DFT results

crystal  symmetry  case  theory  remark  result
Na2MnTeO6  R3  spins alternating (0001) planes  TM  -  largest local magnetic moment (spin contribution) 2.707 μ_B
Mg₄Pt₂GaPb  P6̄m2  -  DFT (r2SCAN)  -  DOS within ~0.2 eV of EF 0.190 states/eV per atom
Zr₂Ti₂MoC₄  Cm  (001) biaxial strain, ε = -4.5%  DFT (r2SCAN)  -  DOS within ~0.2 eV of EF 0.427 states/eV per atom; E_strained − E_unstrained 84.14 meV atom⁻¹; mean biaxial stress (tension positive) -25.34 GPa
MnGa₄  Im3̄m  (110) biaxial strain, ε = +2%  SevenNet-0 (machine-learned potential)  not the ground state  E_strained − E_unstrained 5.344 meV atom⁻¹; mean biaxial stress (tension positive) 2.393 GPa